First-principles data

r²SCAN + one-dimensional multiphonon theory with HSE06 coupling run on 4H-SiC, nitrogen-vacancy pair (N(C)–V(Si)), on the hexagonal site of C and the quasi-cubic site of Si, net spin 2 μB at charge -1 and 1 μB at charge -2 (remark: other routes probably dominate; such values missed their lab check badly, and real capture can be far faster) finished: direct MPE hole capture cross section at 300 K (initial charge -2) = 7.2e-24 cm²